Simulation summary

r2SCAN+rVV10 predicts that Ni(111) on a LaScO3(010) substrate (remark: this method failed a lab check: a work of adhesion's change between two substrates) has an interfacial work of separation of 1.24 J/m^2, an effective work of adhesion min(W_sep, 2γ_metal) of 1.24 J/m^2 and an equilibrium wetting angle θeq of 120 °.

r2SCAN+rVV10 gives Fm-3m LaS(100) on Pn-3m Cu2O(110) (remark: this method failed a lab check: work of separation) an interfacial work of separation of 1.60 J/m^2.

r2SCAN+rVV10 gives the P6_3mc ZnO(10-10)/I-42d SiO2(110) interface an interfacial work of separation of 0.90 J/m^2 and a dipole potential step across the interface of -0.28 eV.

r2SCAN+rVV10 gives Fd-3m ZnGa2O4(100) on P4/nmm TmOI(001) an interfacial work of separation of 0.35 J/m^2, a closest atomic contact across the interface of 2.84 Å and a dipole potential step across the interface of 0.74 eV.

r2SCAN+rVV10 gives Fm-3m YH2(110) on R-3m LaSb5O12(10-14) (remark: this method failed a lab check: work of separation) an interfacial work of separation of 3.81 J/m^2.

r2SCAN+rVV10 gives the I4_1md NbAs(001)/I-42d AgAlTe2(110) interface (remark: this method failed a lab check: work of separation) an interfacial work of separation of 0.27 J/m^2.

r2SCAN+rVV10 gives the Cmc2_1 Bi2SiO5(100)/R-3 MnTiO3(01-12) interface an interfacial work of separation of 1.66 J/m^2.

r2SCAN+rVV10 predicts that Pm-3m SrMnO3(110) on Fm-3m CsH(110) has an interfacial work of separation of 0.55 J/m^2.

r2SCAN+rVV10 gives I4/mcm W2B(101) on Cmc21 Si2N2O(100) (remark: this method failed a lab check: work of separation) an interfacial work of separation of 2.77 J/m^2.

r2SCAN+rVV10 gives the Fd-3m LiGa(100)/Pn-3m SiC2N4(100) interface (remark: this method failed a lab check: work of separation) an interfacial work of separation of 0.71 J/m^2.

r2SCAN+rVV10 predicts that the Fd-3m C(110)/Pbam Pb3O4(100) interface has an interfacial work of separation of 1.88 J/m^2 and a dipole potential step across the interface of -0.04 eV.

r2SCAN+rVV10 predicts that I-42d AgInS2(101) on I-42d MgGeAs2(101), fit 2 has an interfacial work of separation of 0.87 J/m^2 and a potential energy step across the interfacial dipole layer of 0.78 eV.

r2SCAN+rVV10 predicts that the Fd-3m La2Sn2O7(100)/P6_3mc GaN(11-20) interface has an interfacial work of separation of 1.44 J/m^2.

r2SCAN+rVV10 predicts that the C2/m Ni3Sn4(100)/R-3c Ga2O3(01-12) interface (remark: this method failed a lab check: work of separation) has an interfacial work of separation of 1.04 J/m^2.

r2SCAN+rVV10 gives I41md NbAs(001) on Ia-3 AgSbF6(100) (remark: this method failed a lab check: work of separation) an interfacial work of separation of 2.18 J/m^2.

r2SCAN+rVV10 gives the I-42d MgSiAs2(001)/P-4m2 InGaP2(001) [zincblende (100)] interface, coincidence cell 3 an interfacial work of separation of 2.31 J/m^2.

r2SCAN+rVV10 predicts that the I4_1md NbAs(001)/Fm-3m Ir(100) interface (remark: the work of separation and contact potential missed their lab checks) has an interfacial work of separation of 3.90 J/m^2 and a Φ(NbAs) − Φ(Ir) of -1.30 eV.

r2SCAN+rVV10 gives the I-42d SiO2(101)/P-3m1 CaCd2Sb2(10-11) interface an interfacial work of separation of 0.46 J/m^2.

r2SCAN+rVV10 predicts that the P-62m TaN(10-10)/C2/c Ba2ZnO3(010) interface (remark: this method failed a lab check: work of separation) has an interfacial work of separation of 1.61 J/m^2.

r2SCAN+rVV10 predicts that the R-3c TeO3(10-11)/P2/c NiWO4(010) interface has an interfacial work of separation of 1.37 J/m^2.

r2SCAN+rVV10 predicts that the P6_3/mcm Zr5Al3C(0001)/F-43m GaSb(111)A interface (remark: this method failed a lab check: work of separation) has an interfacial work of separation of 2.15 J/m^2.

r2SCAN+rVV10 predicts that P-43m Cu3TaTe4(110) on Fm-3m KBr(110) has an interfacial work of separation of 0.42 J/m^2.

r2SCAN+rVV10 gives the I4_1/amd BaCu2O2(001)/R-3m NaInSe2(10-14) interface an interfacial work of separation of 0.87 J/m^2 and a dipole potential step across the interface of -0.94 eV.

r2SCAN+rVV10 predicts that the P-43m Cu3VSe4(110)/Fd-3m ZnAl2O4(110) interface has an interfacial work of separation of 0.87 J/m^2 and a dipole potential step across the interface of 1.20 eV.

r2SCAN+rVV10 gives the P6_3/mmc Zr2N2S(0001)/6H SiC(0001)B interface an interfacial work of separation of 1.43 J/m^2, a closest atomic contact across the interface of 1.75 Å and a dipole potential step across the interface of -0.73 eV.

r2SCAN+rVV10 predicts that Pt3Sn(111) on B-ended TiB2(0001) (aluminium diboride structure) has an interfacial work of separation of 3.33 J/m^2, an effective work of adhesion min(W_sep, 2γ_metal) of 2.82 J/m^2 and an equilibrium wetting angle θeq of 0 °.

r2SCAN+rVV10 predicts that Cu(001) on LiTaO3(11−20) (lithium niobate structure) (remark: this method failed a lab check: a work of adhesion's change between two substrates) has an interfacial work of separation of 0.84 J/m^2, an effective work of adhesion min(W_sep, 2γ_metal) of 0.84 J/m^2 and an equilibrium wetting angle θeq of 126 °.

r2SCAN+rVV10 predicts that F-43m AlP(100) on I-4 ZnGa2Se4(100) has an interfacial work of separation of 2.17 J/m^2.

r2SCAN+rVV10 gives Ba(110) on a Mo2C(101) substrate an interfacial work of separation of 2.14 J/m^2, an effective work of adhesion min(W_sep, 2γ_metal) of 0.88 J/m^2 and an equilibrium wetting angle θeq of 0 °.

r2SCAN+rVV10 predicts that the P4/mmm TiAl(101)/Cmc2_1 Si2N2O(100) interface (remark: this method failed a lab check: work of separation) has an interfacial work of separation of 3.08 J/m^2.

r2SCAN+rVV10 gives the Fd-3m Si(111)/Pmc2_1 ScAlN2(010) [wurtzite (10-10)] interface an interfacial work of separation of 2.12 J/m^2 and a dipole potential step across the interface of 2.85 eV.

r2SCAN+rVV10 gives the Fm-3m HfO2(110)/P3_121 AlPO4(10-10) interface an interfacial work of separation of 1.32 J/m^2 and a dipole potential step across the interface of -1.93 eV.